{"compound": "BeCd2ZnS4", "space_group": "#160", "system": "(11-20) facet, 9.6 Å film", "method": "GGA-PBEsol", "electron affinity χ [eV]": 4.00}
{"compound": "Mg5CrSi6O18", "space_group": "Imm2", "system": "close pair", "method": "r2SCAN+rVV10", "remark": "doubtful: it includes the strain energy of another functional's geometry", "defect–defect interaction energy (negative if attractive) [eV]": 0.006}